Calculated properties

binary-encounter-Bethe (BEB) theory on G0W0 levels//ωB97X-D3(BJ) predicts that gaseous [MgF2]2 (name: magnesium difluoride dimer) (remark: not checked against measurements) has a k_ion (Maxwellian electrons, kBT = 2 eV) of 4.2e-17 m³/s, a k_ion (Maxwellian electrons, kBT = 3 eV) of 6e-16 m³/s, a k_ion (Maxwellian electrons, kBT = 5 eV) of 6e-15 m³/s and a k_ion (Maxwellian electrons, kBT = 10 eV) of 4.2e-14 m³/s. binary-encounter-Bethe (BEB) theory on G0W0 levels//ωB97X-D3(BJ) predicts that gaseous TaEtCl (name: chloro(ethyl)tantalum) (remark: not checked against measurements; a ground state's spin is unsure) has a k_ion (Maxwellian electrons, kBT = 2 eV) of 1.4e-15 m³/s, a k_ion (Maxwellian electrons, kBT = 3 eV) of 7.5e-15 m³/s, a k_ion (Maxwellian electrons, kBT = 5 eV) of 3.4e-14 m³/s and a k_ion (Maxwellian electrons, kBT = 10 eV) of 1.4e-13 m³/s. binary-encounter-Bethe (BEB) theory on G0W0 levels//ωB97X-D3(BJ) predicts that gaseous MoF5 (name: molybdenum pentafluoride) (remark: not checked against measurements) has a k_ion (Maxwellian electrons, kBT = 2 eV) of 4e-17 m³/s, a k_ion (Maxwellian electrons, kBT = 3 eV) of 5.2e-16 m³/s, a k_ion (Maxwellian electrons, kBT = 5 eV) of 5.4e-15 m³/s and a k_ion (Maxwellian electrons, kBT = 10 eV) of 4.2e-14 m³/s. binary-encounter-Bethe (BEB) theory on G0W0 levels//ωB97X-D3(BJ) predicts that gaseous Mo(C4H6)(CO) (name: (butadiene)(carbonyl)molybdenum) (remark: not checked against measurements) has a k_ion (Maxwellian electrons, kBT = 2 eV) of 1.9e-15 m³/s, a k_ion (Maxwellian electrons, kBT = 3 eV) of 9.8e-15 m³/s, a k_ion (Maxwellian electrons, kBT = 5 eV) of 4.4e-14 m³/s and a k_ion (Maxwellian electrons, kBT = 10 eV) of 1.8e-13 m³/s. binary-encounter-Bethe (BEB) theory on G0W0 levels//ωB97X-D3(BJ) gives gaseous Mo(NH2)3 (name: triamidomolybdenum) (remark: not checked against measurements) a k_ion (Maxwellian electrons, kBT = 2 eV) of 9.9e-16 m³/s, a k_ion (Maxwellian electrons, kBT = 3 eV) of 5.9e-15 m³/s, a k_ion (Maxwellian electrons, kBT = 5 eV) of 3e-14 m³/s and a k_ion (Maxwellian electrons, kBT = 10 eV) of 1.3e-13 m³/s. binary-encounter-Bethe (BEB) theory on G0W0 levels//ωB97X-D3(BJ) gives gaseous In(NEtMe)2 (name: bis(ethylmethylamido)indium) (remark: not checked against measurements) a k_ion (Maxwellian electrons, kBT = 2 eV) of 1.5e-15 m³/s, a k_ion (Maxwellian electrons, kBT = 3 eV) of 8.7e-15 m³/s, a k_ion (Maxwellian electrons, kBT = 5 eV) of 4.6e-14 m³/s and a k_ion (Maxwellian electrons, kBT = 10 eV) of 2.1e-13 m³/s. binary-encounter-Bethe (BEB) theory on G0W0 levels//ωB97X-D3(BJ) predicts that gaseous TiMe (name: methyltitanium) (remark: not checked against measurements) has a k_ion (Maxwellian electrons, kBT = 2 eV) of 1.4e-15 m³/s, a k_ion (Maxwellian electrons, kBT = 3 eV) of 6.5e-15 m³/s, a k_ion (Maxwellian electrons, kBT = 5 eV) of 2.6e-14 m³/s and a k_ion (Maxwellian electrons, kBT = 10 eV) of 9.1e-14 m³/s. binary-encounter-Bethe (BEB) theory on G0W0 levels//ωB97X-D3(BJ) gives gaseous PH(NH2) (name: amidohydridophosphorus) (remark: not checked against measurements; a structure keeps a stray imaginary mode) a k_ion (Maxwellian electrons, kBT = 2 eV) of 4.9e-16 m³/s, a k_ion (Maxwellian electrons, kBT = 3 eV) of 2.8e-15 m³/s, a k_ion (Maxwellian electrons, kBT = 5 eV) of 1.4e-14 m³/s and a k_ion (Maxwellian electrons, kBT = 10 eV) of 6e-14 m³/s. binary-encounter-Bethe (BEB) theory on G0W0 levels//ωB97X-D3(BJ) gives gaseous Bi(SH) (name: (sulfanyl)bismuth) (remark: not checked against measurements) a k_ion (Maxwellian electrons, kBT = 2 eV) of 9.6e-16 m³/s, a k_ion (Maxwellian electrons, kBT = 3 eV) of 5.5e-15 m³/s, a k_ion (Maxwellian electrons, kBT = 5 eV) of 2.6e-14 m³/s and a k_ion (Maxwellian electrons, kBT = 10 eV) of 9.9e-14 m³/s. binary-encounter-Bethe (BEB) theory on G0W0 levels//ωB97X-D3(BJ) gives gaseous Fe(OH) (name: hydroxoiron) (remark: not checked against measurements; a ground state's spin is unsure) a k_ion (Maxwellian electrons, kBT = 2 eV) of 4.7e-16 m³/s, a k_ion (Maxwellian electrons, kBT = 3 eV) of 2.5e-15 m³/s, a k_ion (Maxwellian electrons, kBT = 5 eV) of 1.2e-14 m³/s and a k_ion (Maxwellian electrons, kBT = 10 eV) of 5e-14 m³/s. binary-encounter-Bethe (BEB) theory on G0W0 levels//ωB97X-D3(BJ) gives gaseous Zr(MeCp)Me (name: methyl(methylcyclopentadienyl)zirconium) (remark: not checked against measurements) a k_ion (Maxwellian electrons, kBT = 2 eV) of 2.9e-15 m³/s, a k_ion (Maxwellian electrons, kBT = 3 eV) of 1.3e-14 m³/s, a k_ion (Maxwellian electrons, kBT = 5 eV) of 5.6e-14 m³/s and a k_ion (Maxwellian electrons, kBT = 10 eV) of 2.2e-13 m³/s. binary-encounter-Bethe (BEB) theory on G0W0 levels//ωB97X-D3(BJ) gives gaseous GeCl4 (name: germanium tetrachloride) (remark: not checked against measurements) a k_ion (Maxwellian electrons, kBT = 2 eV) of 2.1e-16 m³/s, a k_ion (Maxwellian electrons, kBT = 3 eV) of 2.3e-15 m³/s, a k_ion (Maxwellian electrons, kBT = 5 eV) of 1.9e-14 m³/s and a k_ion (Maxwellian electrons, kBT = 10 eV) of 1.1e-13 m³/s.